DFT results

Formula & Symmetry & Case & Theory & Volume per atom [A^3/atom] \\
\hline
Mn$_4$HgGaC$_2$ & P$\bar{6}$m2, hexagonal & no spin & r2SCAN meta-GGA & 11 \\
C3H12AlN & R3m & - & rVV10 & 9 \\
Ti$_2$Sn$_3$ & Fdd2, orthorhombic & - & DFT (PBEsol) & 21 \\
Fe$_{10}$InSn & C2/m, monoclinic & - & SevenNet-l3i5 (machine-learned potential) & 13 \\